DFT results

Ge2N2O [Cmc21] by r2SCAN => mean electron effective mass 0.32 m_e
RbCsSiBrI₅ [No. 44], (001)-plane biaxial strain: +2.4% by r2SCAN (remark: doubtful) => hole mass (harmonic mean over directions) 0.936 m_e
TiHf₄Si₅ [No. 71] by r2SCAN => density of states within about 0.2 eV of the Fermi level 0.226 states/eV per atom
LaH₂F [No. 191], uniaxial strain ε = -2% along [112̄0] by PBEsol => static dielectric constant 14.6
CuNiCoMo [No. 119] by EAM (force field) => volume 12.3 Å³/atom
Mn2OSe [P-4m2] by rVV10+U => calculated band gap 0.41 eV
MnLa₄O₇ [No. 186] by r2SCAN => net magnetic moment 0.00 μB/atom
Mg₂STe [No. 156], (112̄0)-plane biaxial strain: -2% by MACE-MPA-0+D3(BJ) (machine-learned potential) => volume 27.0 Å³/atom
PdPtSi₂ [No. 26], (010)-plane biaxial strain: +3.6% by revPBE => density of states within about 0.2 eV of the Fermi level 0.253 states/eV per atom
Suzuki-type CdNa₆Cl₈ by PBE+D3 => volume 23.8 Å³/atom
Ni2PAsSe6 [Cm], -2.4% biaxial strain in the (001) plane by LDA => density of states within about 0.2 eV of the Fermi level 0.650 states/eV per atom, energy relative to the unstrained cell 11.73 meV/atom, mean in-plane stress, positive in tension -4.125 GPa
NiCoScSi₃ [No. 139] by PBE => lattice constant a 3.829 Å, lattice constant c 23.36 Å
Mg4Se3Te [P3m1] by PET-MAD-S 1.6 (machine-learned potential) => volume 28.1 Å³/atom
Al₂GaInO₆ [No. 146] by r2SCAN => calculated smallest direct gap 4.087 eV
TaWTe₄, 2D slab by RPBE => calculated band gap 0.00 eV
SnInAg₂ [No. 65], (010)-plane biaxial strain: -2% by r2SCAN+rVV10 (remark: doubtful) => density of states within about 0.2 eV of the Fermi level 0.262 states/eV per atom, mean Fermi velocity 11.87 10⁵ m/s
low cristobalite (SiO₂), uniaxially strained by -1.5% along [001], zero transverse strain by non-SCC DFTB (tight binding) => energy relative to the unstrained cell 0.371 meV/atom, uniaxial stress, positive in tension -0.570 GPa
CrFeLuO₄ [No. 160], uniaxial strain ε = +1.2% along [0001] by PBE => density of states within about 0.2 eV of the Fermi level 0.617 states/eV per atom, spin polarisation near the Fermi level -56.60 %, largest spin moment on one atom 3.698 μB, energy relative to the unstrained cell 0.928 meV/atom, uniaxial stress, positive in tension 1.940 GPa
WZrN [No. 129] by PBEsol => formation energy -0.30 eV/atom
delafossite CuScO₂ [No. 166], 3 GPa by PBEsol (remark: without LO-TO splitting) => highest zone-center phonon frequency 709 cm-1
Zn₂Mg₂SSe₃ [No. 156], (0001)-plane biaxial strain: -1% by PBEsol (remark: without LO-TO splitting) => highest zone-center phonon frequency 345 cm-1
altaite (PbTe), (111)-plane biaxial strain: +2.4% by PBE => calculated smallest direct gap 0.645 eV; vs observed: unstrained PbTe (rocksalt, Fm-3m): smallest direct gap = 0.32 eV (300 K, direct)
TiZr₆Te₂ [No. 189] by MACE-MPA-0 (machine-learned potential) (remark: without LO-TO splitting) => highest zone-center phonon frequency 214 cm-1
CaSnTi2O6 [P4mm] by HSE06 => calculated band gap 2.14 eV